DFT results

Zn₃Mo₂O₉ (space group P2₁/m) by Boltzmann equation in r2SCAN+U -> average phonon linewidth-to-frequency ratio at 300 K from the Boltzmann transport equation with r2SCAN+U 9.40 %
BaTi₆O₁₃ (space group C2/m) by r2SCANh -> magnetic moment per atom 0.00 μ_B/atom
monticellite (CaMgSiO₄) (space group Pnma), temperature: 300 by Boltzmann equation in the hybrid HSE06 -> orientationally averaged κph at T = 300 K from the BTE with HSE06 force constants 5.97 W/(m K), lattice contribution to the thermal conductivity at 300 K, minimized over direction (Boltzmann equation, HSE06 hybrid functional) 4.44 W/(m K), ratio of largest to smallest principal lattice thermal conductivity at 300 K from the phonon Boltzmann equation at the HSE06 level 1.52, mean frequency-normalised phonon linewidth at 300 K from HSE06 Boltzmann transport 1.74 %, coherence fraction κC/κL at 300 K (HSE06, BTE) 7.37 %; vs observed: thermal conductivity 3.19 W/(m K) (monticellite, 298 K)
CuHg₂AlS₄ (space group I4̄) by perturbation theory (r2SCAN) -> ε∞ (AMSET input) 8.4
Hg2Ge2AsP3 (space group Cmm2) by HSE06+D3 -> magnetic moment per atom 0.00 μ_B/atom
ScHf3 (space group P63/mmc) by r2SCAN -> λ⟨ω²⟩ (r2SCAN) 82 meV², electron-phonon-coupling-weighted log-average phonon energy 13.1 meV
Sr₃P₁₄ (space group P2₁/c), (011) slab by r2SCAN -> valence band maximum below the vacuum level 5.08 eV
Mg₃In₂Se₆ (space group R3) by Boltzmann equation in r2SCAN+rVV10 -> proportion of κL due to wave-like phonon tunnelling at 300 K (Boltzmann equation, r2SCAN) 2.00 %, ratio of largest to smallest principal lattice thermal conductivity at 300 K from the phonon Boltzmann equation at the r²SCAN level 1.21, minimum over directions of the lattice thermal conductivity κl at 300 K from r2SCAN Boltzmann transport 3.21 W/(m K), mean phonon Γ/ω at 300 K (r2SCAN BTE) 1.30 %, r2SCAN BTE lattice thermal conductivity at 300 K, averaged over x, y and z 3.43 W/(m K)
Ba₃ZnNb₂O₉ (space group P3̄m1) by r2SCAN -> V/N 13.8 Å3/atom
Sc2Fe12P7 (space group P-6), no spin by r2SCAN -> V/N 11.2 Å3/atom
BaSiTeO₆ (space group P312) by r2SCAN -> G-modulus 56 GPa, E 145 GPa
ZrRh (space group Cmcm) by linear response in r2SCAN -> electron-phonon mass enhancement parameter λ 0.55
GaTi₄N₃ (space group P6₃/mmc), (101̄0) slab by r2SCAN -> WF 3.36 eV
La₂SbO (space group P4/nmm) by anisotropic Eliashberg theory in r2SCAN -> anisotropic Eliashberg Tc (r2SCAN) 0.6 K
Cu₂ZnGeTe₂S₂ (space group C2) by perturbation theory (r2SCAN) -> ε∞ (AMSET input) 11.8
Tl2Mn3S6 (space group C2/m), (20-1) surface by r2SCAN -> WF 4.67 eV
Gd₃AlO₆ (space group Cmc2₁) by Boltzmann equation in the hybrid HSE06 (remark: without scattering by spins) -> ratio of largest to smallest principal lattice thermal conductivity at 300 K from the phonon Boltzmann equation at the HSE06 level 1.79, lowest principal lattice thermal conductivity κ_lat at T = 300 K with the HSE06 hybrid functional 2.96 W/(m K), orientationally averaged κph at T = 300 K from the BTE with HSE06 force constants 4.06 W/(m K)
CaCrTeO₆ (space group Cc), temperature: 300, mass of: Ca, mass: 139.0 by Boltzmann equation in the hybrid HSE06, with Ca's mass set to 139 -> mean frequency-normalised phonon broadening at 300 K from HSE06 Boltzmann transport with one element's atomic mass artificially changed 1.77 %, coherence fraction κC/κL at 300 K (HSE06 phonon BTE, one element's mass changed) 7.16 %, HSE06-BTE ratio of four-phonon to total scattering for heat-conducting modes at T = 300 K, with the mass of one atomic species altered 4.4 %, κL-weighted median phonon MFP at 300 K (HSE06 BTE, one element's atomic mass modified) 26.1 nm
Ca₂Al₂O₅ (space group Ima2) by r2SCAN -> κL along the highest-κ direction at 300 K (r2SCAN, BTE) 6.24 W/(m K)
PtSbTe (space group P2₁3) by rev-vdW-DF2 (remark: with spin-orbit coupling) -> energy above the lowest-energy combination of other phases 41 meV atom⁻¹
SrGa2Se2S2 (space group Cccm) by HSE06 -> theoretical minimum direct band gap 3.31 eV, theoretical band gap in the presence of spin-orbit coupling 3.21 eV
Ti₃ON (space group R3c), (112̄6) slab by r2SCAN -> specific surface energy 2.20 J/m^2
inverse spinel FeGa₂O₄ (space group Imma), start: HSE06 by G0W0@HSE06 -> QP energy gap Eg from HSE06-based G0W0 1.80 eV, minimum direct quasiparticle gap within a single spin channel (G_0W_0, HSE06 starting point) 1.80 eV, CBM spin splitting ΔE_CBM (G₀W₀/HSE06) 0.00 eV, valence band edge spin splitting (HSE06+G0W0) 0.00 eV
BaW₂O₆ (space group C2/m) by r2SCAN -> κL along the highest-κ direction at 300 K (r2SCAN, BTE) 6.62 W/(m K)